Formula, Symmetry, System, Method, Remark, Average electron effective mass [m0]
In₃Os, No. 136, -, N12, -, 0.59
Mg3ZnAl2P2N8, P1, -, AM05, -, 0.38
C₂₃H₁₂F₃NO₆S₄, No. 2, -, r²SCAN+D3(BJ), -, 4.85
Cu₄CaSrO₄, No. 119, applied [100]–[001] shear of +6.75%, r²SCAN, "doubtful: the cells may differ in a second way, such as a distortion that only some of them made, so their differences needn't come from the stated change", 0.34